C on Si's site next to vanadium (V, which isn't a vacancy) on Si's site in 4H-SiC (P63mc) (4H polytype, charge -1, spin 1, on the quasi-cubic site of Si and the quasi-cubic site of Si, about C1 symmetry, nucleus: Si with 4 C at 1.88 to 1.92 Å, 3.03 Å from the atom with the most spin) was studied in PBEsol on HSE06 geometries (remark: the isotropic part lacks core polarization), where its isotropic ²⁹Si hyperfine coupling a equals -19.7 MHz and its axial ²⁹Si hyperfine coupling b (A∥ = a + 2b) equals -0.70 MHz.